Computed values

NaLi2CuO2 [I4mm] (+1.5% biaxial strain in the (001) plane) was studied in DFT-PBEsol, where its strain normal to the (001) plane equals -1.092 %.
magnesium sulfide (MgS) [P63mc] was studied in DFT-PBEsol, where its density equals 2.076 g/cm³, its mean distance to the nearest neighbour equals 2.445 Å, its lattice constant a equals 4.009 Å, its lattice constant c equals 12.96 Å and its mean distance from the Mg site to its 4 nearest neighbours equals 2.447 Å. Experiment gives MgS (cubic, Fm-3m) a density of 2.68 g/cm³ (theoretical density).
RhNiCu [I4mm] was studied in DFT (LDA), where its density of states within about 0.2 eV of the Fermi level equals 1.634 states/eV per atom, its mean Fermi velocity equals 2.237 10⁵ m/s, its spin polarisation near the Fermi level equals -16.60 % and its largest spin moment on one atom equals 0.397 μB.
HfZr3O8 [P-42m] (-3% biaxial strain in the (110) plane, other dimensions held) was studied in GW (G0W0@PBEsol), where its calculated band gap equals 5.7 eV.